- amorphous form of InGaZnO4, O atom (neighbours Ga at 1.80 Å (which has 4 O), Ga at 1.98 Å (5 O), In at 2.15 Å (6 O)), sample 6, generated by quenching, no defect introduced, smeared by 1 eV, energy axis anchored to the peak position measured for ZnO: r²SCAN with a full core hole (remark: such values missed their lab check; a learned potential made the glass) O K-edge onset energy (σ = 0.25 Mb) 532.17 eV, O K-edge absorption centroid position in the 528–548 eV window 538.66 eV, photon energy of the 1st of 4 absorption maxima at the oxygen K edge 534.1 eV, O K-edge NEXAFS peak energy (2nd peak out of 4) 537.5 eV, position of the 3rd of 4 oxygen K-edge X-ray absorption peaks 540.6 eV, location of the 4th of 4 maxima in the O K-edge absorption cross-section 543.9 eV